Calculated properties

HSEsol run on Tl24Mg3ZnCl32 (space group Pm-3m) finished: average volume per atom = 32.8 Å3/atom
DFT-r2SCAN run on Y2Pd4Zn3 (space group Cmce) finished: average volume per atom = 17.5 Å3/atom